Calculations on a La–Nb defect pair (La_Hf–Nb_Hf) in monoclinic HfO2 (P21/c) (charge +1, spin 1/2, about C1 symmetry, nucleus: Hf with 7 O at 2.02 to 2.22 Å, 2.22 Å from the atom with the most spin) with PBEsol on HSE06 geometries yield a net spin on the atom (in its Voronoi cell) of -0.003 electrons.